Q: What does PBE give for TiMo₂Ni₉ (No. 160) (uniaxial ε_[0001] = +1%, ε_⊥ = 0)?
A: The N(E) within ~0.4 eV of E_F is 0.858 states/eV per atom.

Task: estimate the optB88-vdW result for Nb3WO8 (Cmmm) (at 12 GPa).
Answer: theoretical bandgap energy 0.00 eV

Q: What does r2SCAN give for Hf3TiO8 (Amm2) (remark: doubtful: it includes the strain energy of another functional's geometry)?
A: The ΔE_f is -3.70 eV atom⁻¹.

Task: estimate the PBEsol result for In₂PN (No. 156).
Answer: volume 20.1 Å³ per atom

Q: What does HSE06@PBE give for HfF₂I₂ (No. 65) (at 0.5 GPa)?
A: The theoretical E_g^dir is 2.909 eV.

Task: estimate the PBE0@PBE result for SnTeO₄ (No. 65).
Answer: theoretical E_g^dir 3.395 eV

Task: estimate the PBE result for a sheet of WSeTe.
Answer: N(E) within ~0.2 eV of E_F 0.255 states/eV per atom

Q: What does r2SCAN+D3(BJ) give for 1T-HfS₂?
A: The lowest optical phonon frequency at Γ (imaginary shown as negative) is 159.4 cm⁻¹.